DFT results

Within DFT (r2SCAN), Se on O's site in beta-Ga2O3 [C2/m] (threefold (two octahedral Ga neighbors) O site, charge +2, Se relaxed off the site) is found to have an on-site force constant of Se (softest direction) of 10.7 eV/Å², an on-site force constant of Se (intermediate direction) of 19.6 eV/Å² and an on-site force constant of Se (stiffest direction) of 20.5 eV/Å².